Calculations on R-diniobium pentoxide in C2/m (element: Li) with r2SCAN yield a largest strain induced by full lithium uptake of 2.6 %, an average Li intercalation voltage of 1.59 V and a Li intercalation capacity of 98 mAh/g.